DFT results

Formula  Space group  Method  Dielectric factor 1/ε<sub>∞</sub> − 1/ε_0 in the Fröhlich cooling rate
LiAsSe<sub>2</sub>  Cc, monoclinic  r2SCAN  0.0410
Na<sub>2</sub>ZnSe<sub>2</sub>  Cmc2<sub>1</sub>, orthorhombic  r2SCAN+rVV10  0.1012
half-Heusler LiCdAs  -  r2SCAN  0.0344
ZnSe<sub>6</sub>  C2, monoclinic  r2SCAN+rVV10  0.0198
Rb<sub>2</sub>Pt<sub>3</sub>Se<sub>4</sub>  Fmmm, orthorhombic  r2SCAN+rVV10  0.0456
In<sub>3</sub>AsSe<sub>3</sub>  R3m, rhombohedral  r2SCAN  0.0404
KSnAs  P63mc  r2SCAN+rVV10  0.0258